Simulation summary

According to ωB97M-V//ωB97X-D3(BJ), the complex formed between Mo(CO)5 and SiH(OSiH3)3 prior to their gas-phase reaction to MoH(Si(OSiH3)3)(CO)5 (singlet; second reactant: a molecular model of a hydride; surface modeled: silica) (remark: not checked against measurements) has an enthalpy at 298 K relative to the separated reactants of -81.3 kJ/mol.
According to PW6B95-D3(BJ)//ωB97X-D3(BJ), the post-reaction complex of the ligand exchange TiHCl3 + SiH4 → TiH2Cl2 + SiH3Cl in the gas phase (singlet) (remark: not checked against measurements) has an enthalpy at 298 K relative to the separated reactants of 74.3 kJ/mol.